DFT results

[DFT (r2SCAN)] Cu2ZnO2 (space group I4/mmm): E_form = -0.81 eV atom⁻¹
[r2SCAN+D4] α-GeTe: mass per unit volume = 5.94 g/cm3, energy above the convex hull of competing phases = 20 meV/atom; vs observed: density = 6.29 g/cm³ (rhombohedral, low-temperature, x-ray density)
[DFT (PBE)] NiBe3 (space group Pm-3m): mass per unit volume = 4.18 g/cm3, energy above the convex hull of competing phases = 39 meV/atom, cohesive energy = 4.25 eV atom⁻¹, D(EF) = 0.32 per eV per atom
[DFT (r2SCAN)] Ba2NH3 (space group P3m1): E_form = -0.65 eV atom⁻¹
[r2SCAN+rVV10] ZnAlAsSe (space group R3m): magnetic moment per atom = 0.00 Bohr magnetons per atom
[VASP (PBE)] type-A CoSi2/Si interface with 2/3 ML of B in plane 2 and a doping concentration of 3 × 10²⁰ cm⁻³: depth of the electron chemical potential in the slab's own bands = 0.00 eV, log₁₀(n-type contact resistivity ρc) = -8.78 Ω cm², log₁₀(p-type contact resistivity ρc) = -9.12 Ω cm²
[vdW-DF-cx] BaHF (space group F-43m): E_form = -2.25 eV atom⁻¹
[PET-MAD (on structures that it relaxed, not DFT)] LiBa2P (space group P6_3/mmc), (0001) face: N2 dissociation barrier starting from the gas-phase molecule, with energies and relaxed structures from a machine-learned interatomic potential = 1.16 eV, energy barrier for N2(ads) dissociation from a machine learning force field (MLFF), with structures optimised by the same model = 2.20 eV
[DFT (r2SCAN)] sulvanite Cu3NbSe4 (space group P-43m), neutral Se vacancy: change in total supercell magnetisation on introducing a vacancy = 0.00 μ_B
[DFT (r2SCAN)] GdPtP (space group P-6m2): E_form = -1.48 eV atom⁻¹
[r2SCAN+rVV10] Au3InBi (space group P2_1/c): volume = 22.2 Å3/atom
[DFT (r2SCAN)] CaFe2Si2 (space group I4/mmm): theoretical band-gap energy = 0.00 eV
[hybrid DFT (HSE06)] Sr2BiGaO6 (space group P2_1/c): theoretical band-gap energy = 1.97 eV
[our DFT code (LDA)] Ge in +4% strained Si(001) in the presence of Br (Δμ = −0.3 eV): surface energy per unit area = 0.525 J/m2, mean surface stress τ = 0.319 N/m, distance to the nearest phase boundary = 0.81 eV, E_segr = -0.0431 eV
[DFT (r2SCAN)] UCu4Al8 (space group I4/mmm): maximum local magnetic moment = 2.47 μ_B, spontaneous magnetization = 0.00 T, magnitude of the spin polarisation P at the Fermi energy = 0.0 %, ferromagnetic stabilization energy relative to the lowest competing magnetic order = -24 meV per magnetic atom
[DFT (r2SCAN)] V3GaB5 (space group P-3m1): mass per unit volume = 5.61 g/cm3, energy above the convex hull of competing phases = 42 meV/atom, cohesive energy = 6.00 eV atom⁻¹, D(EF) = 0.41 per eV per atom